r2SCAN meta-GGA run on Pd₈MnTa₂ (space group No. 12) finished: Ta 5d partial density of states at the Fermi level per eV per Ta atom = 1.03, Mn 3d partial density of states at the Fermi level per eV per Mn atom = 0.20, Pd 4d partial density of states at the Fermi level per eV per Pd atom = 0.28
r2SCAN meta-GGA run on Y₆SeS₅ (space group No. 12) finished: Y 4d partial density of states at the Fermi level per eV per Y atom = 0.65, Se 4p partial density of states at the Fermi level per eV per Se atom = 0.077, S 3p partial density of states at the Fermi level per eV per S atom = 0.065
r2SCAN meta-GGA run on Mn₉Ti₂Hf (space group No. 12) finished: Hf 5d partial density of states at the Fermi level per eV per Hf atom = 0.50, Ti 3d partial density of states at the Fermi level per eV per Ti atom = 0.69, Mn 3d partial density of states at the Fermi level per eV per Mn atom = 0.44
r2SCAN meta-GGA run on GaCrVN (space group No. 164) finished: V 3d partial density of states at the Fermi level per eV per V atom = 1.04, Cr 3d partial density of states at the Fermi level per eV per Cr atom = 0.99, Ga 4s partial density of states at the Fermi level per eV per Ga atom = 0.028, Ga 4p partial density of states at the Fermi level per eV per Ga atom = 0.14, N 2p partial density of states at the Fermi level per eV per N atom = 0.096
r2SCAN meta-GGA run on SrC6 (space group P63/mmc) finished: Sr 4d partial density of states at the Fermi level per eV per Sr atom = 0.47, C 2p partial density of states at the Fermi level per eV per C atom = 0.14
r2SCAN meta-GGA run on Al₃AgY₃ (space group No. 12) finished: Y 4d partial density of states at the Fermi level per eV per Y atom = 0.87, Ag 4d partial density of states at the Fermi level per eV per Ag atom = 0.072, Al 3p partial density of states at the Fermi level per eV per Al atom = 0.39
r2SCAN+rVV10 run on AgCd3Br8 (space group C2/m) finished: Ag 4d partial density of states at the Fermi level per eV per Ag atom = 0.39, Cd 4d partial density of states at the Fermi level per eV per Cd atom = 0.001, Br 4p partial density of states at the Fermi level per eV per Br atom = 0.15
r2SCAN meta-GGA run on IrTbSi₃ (space group No. 107) finished: Tb 5d partial density of states at the Fermi level per eV per Tb atom = 0.23, Ir 5d partial density of states at the Fermi level per eV per Ir atom = 0.23, Si 3p partial density of states at the Fermi level per eV per Si atom = 0.19